| Compound | Space group | Functional | Result |
|---|---|---|---|
| IrPtB | Fddd | r2SCAN | volume 13 Å³ per atom |
| Li2IrAl | F-43m | PBE | formation energy -0.5 eV per atom |